| formula | space group | theory | electron effective mass [mₑ] |
|---|---|---|---|
| CaSnPbTe3 | Imm2 | SCAN+rVV10 | 0.12 |